First-principles data

MgGeO3 (magnesium metagermanate) (Cm) / DFT (PBEsol) / mean bond length at the Ge site for 4-fold coordination: 1.847 Å
SnMgGe2N4 (Cm) / r2SCAN meta-GGA / mean bond length at the Ge site for 4-fold coordination: 1.862 Å
SiGe (Pmma), 2 + 2 superlattice / DFT (PBE) / mean bond length at the Ge site for 4-fold coordination: 2.444 Å